Simulation summary

When the Cd2HgO3(010) surface (No. 44) (5.4 Å film) is calculated with SevenNet-0 (machine-learned potential), the surface energy is 0.62 J/m2. We ran optB88-vdW on Nb4SnC2P (No. 187) and found that its density of states within about 0.4 eV of the Fermi level is 0.433 states/eV per atom. We ran GAM on a neutral Ge monovacancy (V_Ge) (site 8 of 13) in SnGe13 (No. 8) (42-atom cell, Ge-rich) (remark: doubtful: it includes the strain energy of another functional's geometry) and found that its defect formation energy is 1.70 eV. We ran PET-OMat-S (machine-learned potential) on Pb substituting for Li in LiNb3O8 (Cmcm) (1 in 4) and found that its substitution energy is 1.73 eV. When P at the Se position (P_Se) (3-fold site) in RbTlCdSe2 (No. 12) (1 in 12) is calculated with LDA (remark: doubtful: it includes the strain energy of another functional's geometry), the substitution energy is 2.11 eV. When CaPdPtGe2 (I-4m2) is calculated with r²SCAN, the lattice constant a is 4.320 Å, the lattice constant c is 10.09 Å, the density is 8.587 g/cm³, the mean distance to the nearest neighbour is 2.661 Å and the shortest distance between two atoms is 2.500 Å. When the NbVO5(010) surface (No. 11) (5.5 Å film) is calculated with HSE06, the theoretical band gap is 3.88 eV. We ran MACE-MPA-0 (machine-learned potential) on a neutral Se vacancy in Be2SeTe (P-4m2) (32-atom cell, from the pure elements) and found that its defect formation energy is 4.07 eV.